First-principles data

r2SCAN+rVV10//rev-vdW-DF2 predicts that the dissociation of adsorbed N2H4 into 2 adsorbed NH2 on Ru(10-15) at a Cp precoverage of 1.8 nm⁻² (1.69 nm² cell) (remark: the same calculation in rev-vdW-DF2 missed its lab check on clean surfaces' barriers; any barrier to entering the layer is left out) has a transition-state energy referenced to the vapour-phase reactant of -1.61 eV.
rev-vdW-DF2 predicts that the dissociation of adsorbed N2H4 into 2 adsorbed NH2 on Mo(321) at a Cp precoverage of 2.4 nm⁻² (1.67 nm² cell) (remark: this method missed its lab check on clean surfaces' barriers; the layer has a lower arrangement that the search missed; any barrier to entering the layer is left out) has a transition-state energy referenced to the vapour-phase reactant of -1.12 eV.